First-principles data

Q: What does r2SCAN give for orthorhombic BaCu2Ga5 (Immm, No. 71) (remark: metallic, and in good metals electrons carry most of the heat)?
A: The bulk over shear modulus is 1.67, the longitudinal sound speed is 4.21 km/s, the transverse sound speed is 2.43 km/s, the mean sound speed is 2.69 km/s, the Debye temperature is 302 K and the minimum lattice thermal conductivity is 0.72 W/(m K).